Calculated properties

At the HSE06 level, ZrTaTi₂V₂Ru₂ [P-4m2, no. 115] shows a volume of 16.1 Å³/atom.